Computed values

crystal & symmetry & system & functional & remark & result \\
\hline
c-Si & - & substitutional Sb dopant neighboring a substitutional As dopant, net spin 1 μB at charge +1 and 0 μB at charge 0 & r2SCAN meta-GGA & it has rearranged away from the named sites; the pair isn't bound at some charges; one vibration describes it poorly; from an extrapolated curve; such barriers missed their lab check, and real ones can be far lower & classical capture barrier from the configuration-coordinate curves (electron capture at charge +1) 0.02 eV \\
InGaZnO4 & P2/m & interstitial F next to interstitial F, with its cations ordered, net spin 1 μB at charge -1 and 0 μB at charge -2, in a metastable form at charge -2 & r2SCAN meta-GGA & one charge is never the lowest (negative U); such barriers missed their lab check, and real ones can be far lower & classical capture barrier from the configuration-coordinate curves (electron capture at charge -1) 0.01 eV; Marcus capture barrier (electron capture at charge -1) 0.00 eV; Marcus capture barrier (hole capture at charge -2) 0.02 eV \\
α-GaN & - & Ga-site Ge neighboring Ga-site Fe, net spin 5 μB at charge +1 and 4 μB at charge 0 & DD-r²SCAN & such barriers missed their lab check, and real ones can be far lower & classical capture barrier from the configuration-coordinate curves (electron capture at charge +1) 0.18 eV; Marcus capture barrier (electron capture at charge +1) 0.16 eV; classical capture barrier from the configuration-coordinate curves (hole capture at charge 0) 1.76 eV; Marcus capture barrier (hole capture at charge 0) 1.78 eV \\
monoclinic Ga₂O₃ & - & H interstitial defect neighboring O-site S, on the O site with 3 Ga neighbours at a mean 1.91 Å, net spin 1 μB at charge +2 and 0 μB at charge +1 & HSE06 hybrid DFT & one charge is never the lowest (negative U); the pair isn't bound at some charges; the host also self-traps holes; such barriers missed their lab check, and real ones can be far lower & classical capture barrier from the configuration-coordinate curves (hole capture at charge +1) 0.01 eV; Marcus capture barrier (hole capture at charge +1) 0.02 eV \\
wurtzite AlN & P6₃mc & H interstitial defect neighboring Al-site Ti, net spin 0 μB at charge +2 and 1 μB at charge +1, in a metastable form at charge +1 & HSE06 hybrid DFT & one charge is never the lowest (negative U); the pair isn't bound at some charges; from an extrapolated curve; such barriers missed their lab check, and real ones can be far lower & classical capture barrier from the configuration-coordinate curves (electron capture at charge +2) 0.95 eV \\
α-Al₂O₃ & R-3c & Pt interstitial defect, net spin 0 μB at charge 0 and 1 μB at charge -1, in a metastable form at charge 0 & r2SCAN meta-GGA & one charge is never the lowest (negative U); one vibration describes it poorly; from an extrapolated curve; such barriers missed their lab check, and real ones can be far lower & classical capture barrier from the configuration-coordinate curves (electron capture at charge 0) 0.06 eV; Marcus capture barrier (electron capture at charge 0) 0.00 eV; Marcus capture barrier (hole capture at charge -1) 1.76 eV \\
4H-SiC & - & C self-interstitial neighboring Si-site Mg, on the quasi-cubic site of Si, net spin 1 μB at charge +1 and 0 μB at charge 0, in a metastable form at charge +1 & r2SCAN meta-GGA & one charge would lose its carrier to a band; such barriers missed their lab check, and real ones can be far lower & classical capture barrier from the configuration-coordinate curves (hole capture at charge 0) 0.06 eV; Marcus capture barrier (hole capture at charge 0) 0.06 eV \\
β-Si₃N₄ & P6₃/m & N vacancy neighboring Si-site Ti, on the N site with 3 Si neighbours at a mean 1.73 Å, net spin 0 μB at charge +3 and 1 μB at charge +2, in a metastable form at charge +2 & DD-r²SCAN & it has rearranged away from the named sites; one charge is never the lowest (negative U); such barriers missed their lab check, and real ones can be far lower & classical capture barrier from the configuration-coordinate curves (hole capture at charge +2) 0.29 eV; Marcus capture barrier (hole capture at charge +2) 0.29 eV \\
c-In₂O₃ & - & In-site Ru, on the In site with 6 O neighbours at a mean 2.18 Å, net spin 2 μB at charge +1 and 1 μB at charge 0 & HISS & the carrier changes its orbital on the way; a real capture probably passes through an excited state; the host also self-traps holes; from an extrapolated curve; such barriers missed their lab check, and real ones can be far lower & classical capture barrier from the configuration-coordinate curves (hole capture at charge 0) 1.08 eV \\
zinc-blende SiGe & - & Si vacancy neighboring Si-site P, an ordered alloy, net spin 0 μB at charge +1 and 1 μB at charge 0 & HISS & the same atoms are lower as another defect; the spin is unsure; a lower electronic state was found; the carrier changes its orbital on the way; from an extrapolated curve; such barriers missed their lab check, and real ones can be far lower & classical capture barrier from the configuration-coordinate curves (hole capture at charge 0) 0.00 eV \\
rock-salt MgO & - & Mg-site vanadium, net spin 1 μB at charge +2 and 2 μB at charge +1 & r2SCAN meta-GGA & the carrier changes its orbital on the way; from an extrapolated curve; such barriers missed their lab check, and real ones can be far lower & classical capture barrier from the configuration-coordinate curves (electron capture at charge +2) 2.32 eV; classical capture barrier from the configuration-coordinate curves (hole capture at charge +1) 0.01 eV \\
monoclinic ZrO₂ & - & Zr-site Tc, net spin 0 μB at charge +3 and 1 μB at charge +2 & HSE06 hybrid DFT & the host also self-traps holes; such barriers missed their lab check, and real ones can be far lower & classical capture barrier from the configuration-coordinate curves (hole capture at charge +2) 0.01 eV; Marcus capture barrier (hole capture at charge +2) 0.01 eV \\
HfZrO4 & Pc & S on O's site, on the O site with 2 Hf + 1 Zr neighbours at a mean 2.11 Å, net spin 0 μB at charge +2 and 1 μB at charge +1, in a metastable form at charge +1 & DD-r²SCAN & a lower electronic state was found; one charge is never the lowest (negative U); the carrier changes its orbital on the way; one vibration describes it poorly; the host also self-traps holes; such barriers missed their lab check, and real ones can be far lower & classical capture barrier from the configuration-coordinate curves (hole capture at charge +1) 0.00 eV; Marcus capture barrier (hole capture at charge +1) 0.00 eV \\
wurtzite ZnO & - & Zn vacancy neighboring Zn-site Ga, net spin 1 μB at charge 0 and 0 μB at charge -1 & HSE06 hybrid DFT & such barriers missed their lab check, and real ones can be far lower & classical capture barrier from the configuration-coordinate curves (electron capture at charge 0) 0.17 eV; Marcus capture barrier (electron capture at charge 0) 0.38 eV; Marcus capture barrier (hole capture at charge -1) 0.00 eV \\
sphalerite (ZnS) & - & S on the Zn site, net spin 0 μB at charge 0 and 1 μB at charge -1 & DD-r²SCAN & a lower electronic state was found; the carrier changes its orbital on the way; one vibration describes it poorly; from an extrapolated curve; such barriers missed their lab check, and real ones can be far lower & classical capture barrier from the configuration-coordinate curves (electron capture at charge 0) 0.06 eV \\
zinc-blende GaAs & F-43m & interstitial Ru, net spin 1 μB at charge +1 and 2 μB at charge 0 & HSE06 hybrid DFT & from an extrapolated curve; such barriers missed their lab check, and real ones can be far lower & classical capture barrier from the configuration-coordinate curves (hole capture at charge 0) 0.23 eV \\
anatase TiO2 & I41/amd & N on O's site, net spin 0 μB at charge +1 and 1 μB at charge 0, in a metastable form at charge +1 & HISS & one charge is never the lowest (negative U); a lower electronic state was found; such barriers missed their lab check, and real ones can be far lower & classical capture barrier from the configuration-coordinate curves (electron capture at charge +1) 1.12 eV; Marcus capture barrier (electron capture at charge +1) 1.22 eV \\
c-BN & - & B-site C, net spin 0 μB at charge +1 and 1 μB at charge 0 & HISS & one charge is never the lowest (negative U); from an extrapolated curve; such barriers missed their lab check, and real ones can be far lower & classical capture barrier from the configuration-coordinate curves (electron capture at charge +1) 0.35 eV; Marcus capture barrier (electron capture at charge +1) 0.25 eV; Marcus capture barrier (hole capture at charge 0) 1.13 eV \\
monoclinic HfO2 & P21/c & Ti on Hf's site next to a vacancy of O, on the O site with 3 Hf neighbours at a mean 2.08 Å, net spin 0 μB at charge +2 and 1 μB at charge +1 & HISS & the host also self-traps holes; such barriers missed their lab check, and real ones can be far lower & classical capture barrier from the configuration-coordinate curves (hole capture at charge +1) 1.06 eV; Marcus capture barrier (hole capture at charge +1) 0.97 eV \\
rhombohedral LaAlO₃ & R-3c & Al-site Fe, net spin 3 μB at charge +2 and 2 μB at charge +1 & HSE06 hybrid DFT & the spin is unsure; such barriers missed their lab check, and real ones can be far lower & classical capture barrier from the configuration-coordinate curves (hole capture at charge +1) 0.01 eV; Marcus capture barrier (hole capture at charge +1) 0.01 eV \\
zinc-blende AlAs & F-43m & Al on the As site, net spin 2 μB at charge 0 and 1 μB at charge -1 & HSE06 hybrid DFT & from an extrapolated curve; such barriers missed their lab check, and real ones can be far lower & classical capture barrier from the configuration-coordinate curves (electron capture at charge 0) 0.39 eV; classical capture barrier from the configuration-coordinate curves (hole capture at charge -1) 0.58 eV \\
hexagonal La2O3 & P-3m1 & C on O's site, net spin 1 μB at charge +1 and 2 μB at charge 0, in a metastable form at charge +1 & HSE06 hybrid DFT & one charge is never the lowest (negative U); a lower electronic state was found; the host also self-traps holes; such barriers missed their lab check, and real ones can be far lower & classical capture barrier from the configuration-coordinate curves (hole capture at charge 0) 0.36 eV; Marcus capture barrier (hole capture at charge 0) 0.31 eV \\
2H-MoS2 & P63/mmc & C on S's site, net spin 0 μB at charge 0 and 1 μB at charge -1 & HISS & from an extrapolated curve; such barriers missed their lab check, and real ones can be far lower & classical capture barrier from the configuration-coordinate curves (electron capture at charge 0) 0.01 eV \\
Si₂N₂O & Cmc2₁ & Si-site Ge, net spin 0 μB at charge 0 and 1 μB at charge -1 & r2SCAN meta-GGA & one charge is never the lowest (negative U); from an extrapolated curve; such barriers missed their lab check, and real ones can be far lower & classical capture barrier from the configuration-coordinate curves (electron capture at charge 0) 0.34 eV; Marcus capture barrier (electron capture at charge 0) 0.32 eV; Marcus capture barrier (hole capture at charge -1) 1.25 eV \\
diamond-cubic Ge & Fd-3m & O interstitial defect neighboring a substitutional Bi dopant, net spin 1 μB at charge 0 and 0 μB at charge -1 & HSE06 hybrid DFT & one charge is never the lowest (negative U); the pair isn't bound at some charges; from an extrapolated curve; such barriers missed their lab check, and real ones can be far lower & classical capture barrier from the configuration-coordinate curves (electron capture at charge 0) 0.00 eV; classical capture barrier from the configuration-coordinate curves (hole capture at charge -1) 0.04 eV \\